Relaxed structures from a DFT study of one Pb atom on free-standing monolayer 1H-MoTe2 with O in place of one Te of the upper face

They can include metastable forms and reference structures, such as a clean host or a free molecule. Learned potentials proposed many of the starting structures, and made any amorphous part.

A slab (Mo21OPbTe41), relaxed in r2SCAN+rVV10:
64
Lattice="15.928 3.0653 0 -10.6187 12.2614 0 0 0 18" pbc="T T F"
Te 15.925 3.067 6.345
Te -1.776 3.051 6.646
Te 12.401 3.083 6.649
Te -7.097 12.275 6.646
Te 3.551 12.27 6.648
Te 7.052 12.271 6.649
Te 1.77 3.045 6.651
Te 5.316 3.069 6.682
Te 8.853 3.071 6.687
Te -3.544 6.129 6.692
Te -0.001 6.13 6.683
Te 3.534 6.123 6.688
Te 7.074 6.133 6.692
Te 10.607 6.142 6.681
Te -5.317 9.197 6.682
Te -1.774 9.199 6.696
Te 1.769 9.2 6.693
Te 5.3 9.188 6.682
Te 8.836 9.205 6.687
Te -3.547 12.266 6.692
Te -0.004 12.268 6.684
Mo 1.615 0.931 8.354
Mo 14.308 4.006 8.353
Mo -7.118 10.24 8.45
Mo 5.301 13.462 8.354
Mo 5.277 1.026 8.466
Mo -0.005 4.048 8.452
Mo 3.528 4.06 8.465
Mo 7.084 4.089 8.486
Mo 10.643 4.096 8.463
Mo -1.771 7.145 8.485
Mo 1.77 7.146 8.485
Mo 5.3 7.147 8.486
Mo 12.397 7.13 8.464
Mo -5.323 7.155 8.484
Mo 8.839 7.164 8.485
Mo -3.555 10.222 8.485
Mo 0.003 10.228 8.486
Mo 3.551 10.243 8.466
Mo 7.053 10.242 8.465
Mo -1.771 13.294 8.485
Mo 1.801 13.307 8.452
O 15.924 3.067 9.336
Te -1.718 2.947 10.238
Te 1.713 2.941 10.233
Te 12.52 3.085 10.235
Te -7.214 12.275 10.236
Te 3.612 12.372 10.237
Te 6.993 12.372 10.233
Te 5.296 3.057 10.273
Te 8.877 3.077 10.274
Te -3.541 6.109 10.27
Te -0.001 6.095 10.265
Te 3.527 6.1 10.275
Te 7.075 6.133 10.285
Te 10.628 6.13 10.271
Te -5.349 9.214 10.264
Te -1.774 9.198 10.275
Te 1.784 9.213 10.272
Te 5.3 9.212 10.273
Te 8.82 9.223 10.274
Te -3.566 12.272 10.271
Te 0.026 12.286 10.265
Pb 15.922 3.066 11.655

A slab (Mo21OPbTe41), relaxed in r2SCAN+rVV10:
64
Lattice="15.928 3.0653 0 -10.6187 12.2614 0 0 0 18" pbc="T T F"
Pb 0.019 2.425 5.803
Te 5.338 15.122 6.257
Te -1.74 2.981 8.599
Te 1.781 2.974 8.602
Te 5.338 3.038 8.617
Te 8.9 3.049 8.593
Te 12.495 3.055 8.563
Te -3.527 6.105 8.585
Te 0.021 6.082 8.606
Te 3.56 6.099 8.59
Te 7.1 6.109 8.594
Te 10.64 6.108 8.617
Te -5.327 9.192 8.61
Te -1.754 9.176 8.592
Te 1.798 9.177 8.586
Te 5.326 9.181 8.62
Te 8.854 9.186 8.591
Te -3.536 12.249 8.588
Te -7.133 12.25 8.562
Te 0.049 12.257 8.61
Te 3.6 12.276 8.568
Te 7.049 12.285 8.567
O 5.331 15.283 10.041
Mo 1.722 0.938 10.374
Mo 0.021 4.014 10.389
Mo 10.683 4.045 10.397
Mo 14.254 4.013 10.375
Mo -3.504 4.073 10.396
Mo 3.545 4.064 10.397
Mo 7.129 4.07 10.393
Mo -5.298 7.12 10.387
Mo -1.765 7.124 10.384
Mo 1.803 7.13 10.388
Mo 5.325 7.111 10.395
Mo 8.853 7.145 10.394
Mo -7.127 10.232 10.386
Mo -3.523 10.211 10.384
Mo 0.03 10.184 10.384
Mo 3.543 10.221 10.395
Mo 7.108 10.231 10.396
Mo -5.32 13.239 10.395
Mo -1.758 13.273 10.386
Mo 1.853 13.298 10.386
Mo 5.323 13.319 10.367
Te -1.733 2.973 12.18
Te 1.773 2.962 12.177
Te 5.333 3.038 12.169
Te 8.896 3.043 12.191
Te 12.503 3.063 12.194
Te -3.522 6.111 12.192
Te 0.019 6.087 12.165
Te 3.553 6.099 12.197
Te 7.101 6.108 12.195
Te 10.645 6.11 12.171
Te -5.321 9.192 12.16
Te -1.754 9.176 12.177
Te 1.791 9.176 12.191
Te 5.326 9.181 12.168
Te 8.861 9.189 12.194
Te -3.528 12.243 12.186
Te -7.139 12.257 12.195
Te 0.047 12.253 12.158
Te 3.611 12.288 12.19
Te 7.035 12.298 12.19
